Calculations on LaYCo2Ge2C in Cm with r2SCAN meta-GGA yield a mean atoms-in-molecules (AIM) charge on La of 1.50 e, a mean atoms-in-molecules (AIM) charge on Y of 1.74 e, a mean atoms-in-molecules (AIM) charge on Co of -0.11 e, a mean atoms-in-molecules (AIM) charge on Ge of -0.84 e and a mean atoms-in-molecules (AIM) charge on C of -1.33 e.

With r2SCAN meta-GGA, we obtain for Ca2Pd2Zn15 in #166 an ε″ (interband, 3 eV) of 10 and an ε″ (interband, 5 eV) of 5.3.